First-principles data

Formula, Space group, Method, Result, measured
CaMgCd, P-6m2, r2SCAN, density 3.62 g/cm³; cohesive energy 1.84 eV/atom; states at Fermi level 0.699 per eV per atom, -
B33 CuZr, -, r2SCAN, density 7.39 g/cm³; energy above competing phases 31 meV/atom; cohesive energy 4.93 eV/atom; states at Fermi level 0.89 per eV per atom, "CuZr (amorphous, metallic glass): density 7.33 g/cm³"
Ni3Ti2KSb3, P3m1, r2SCAN, density 5.98 g/cm³; energy above competing phases 80 meV/atom; cohesive energy 4.06 eV/atom; states at Fermi level 0.55 per eV per atom, -
BiZnCaSrAs, P3m1, HSE06, density 5.56 g/cm³; energy above competing phases 197 meV/atom, -
Mo2NbGe, P4_2/mmc, r2SCAN, density 9.52 g/cm³; energy above competing phases 15 meV/atom; cohesive energy 5.66 eV/atom; states at Fermi level 0.42 per eV per atom, -
BiRh3Ca2, R-3m, r2SCAN, density 8.36 g/cm³; cohesive energy 4.29 eV/atom; states at Fermi level 0.51 per eV per atom, -
BaGaO4B, P3, r2SCAN, density 4.70 g/cm³; energy above competing phases 55 meV/atom; cohesive energy 5.83 eV/atom, -
RbBaCoF6, F-43m, r2SCAN+U, density 4.88 g/cm³; energy above competing phases -6 meV/atom, -
Mg2IrH6, Fm-3m, r2SCAN, density 5.63 g/cm³; energy above competing phases 111 meV/atom; cohesive energy 3.02 eV/atom; states at Fermi level 0.27 per eV per atom, -
CsSbO2, C2/c, r2SCAN, density 4.94 g/cm³; energy above competing phases -59 meV/atom; cohesive energy 3.84 eV/atom, -
CaZn2Si2, I4/mmm, r2SCAN, density 4.22 g/cm³; cohesive energy 3.21 eV/atom; states at Fermi level 0.149 per eV per atom, -
In2Pd3Nb, P4/mmm, r2SCAN, density 10.46 g/cm³; energy above competing phases 75 meV/atom; cohesive energy 4.35 eV/atom; states at Fermi level 0.56 per eV per atom, -
cubic perovskite NbBaO3, Pm-3m, PBEsol, density 6.84 g/cm³; states at Fermi level 0.24 per eV per atom, -
RbMgPSe4, I222, r2SCAN+rVV10, density 3.51 g/cm³; energy above competing phases 43 meV/atom; cohesive energy 3.30 eV/atom, -
SnInTe, R-3m, r2SCAN+rVV10, density 5.58 g/cm³; energy above competing phases 16 meV/atom; cohesive energy 3.15 eV/atom, -
ScPSO7, P1, r2SCAN, density 2.90 g/cm³; energy above competing phases 43 meV/atom; cohesive energy 5.42 eV/atom, -